{"compound": "reaction Ti(CH3CH(CH2)CH3)(N(CH3)2)2Cl* → Ti(N(CH3)2)2Cl* + CH3CH(CH2)CH3* on Al-terminated Al3Ti(110)", "method": "rev-vdW-DF2", "remark": "this method puts whole depositions too far uphill", "reaction energy (each species adsorbed separately) [eV]": -0.40}
{"compound": "beta-Si3N4", "space_group": "P63/m", "system": "nitrogen monovacancy adjacent to magnesium substituting for silicon, charge-state-specific ground-state geometry", "method": "DFT-r2SCAN", "remark": "not checked against measurements", "relaxation volume (charge +1, Fermi level at the valence band top) [Å³]": 10.7, "relaxation volume (charge +1, Fermi level at the conduction band bottom) [Å³]": 13.0, "slope of the formation energy with tensile biaxial strain in the (001) plane (charge +1, Fermi level at the valence band top) [meV/%]": -322, "slope of the formation energy with tensile strain under uniaxial stress along [100] (charge +1, Fermi level at the valence band top, minimum over orientations) [meV/%]": -127, "slope of the formation energy with tensile strain under uniaxial stress along [100] (charge +1, Fermi level at the valence band top, maximum over orientations) [meV/%]": -31}